Computed values

Within SevenNet-l3i5 (machine-learned potential), the Ta-Mo compound Ta4Mo3 (space group C2/m) (remark: without LO-TO splitting) is found to have an ω_max(Γ) of 199 cm⁻¹.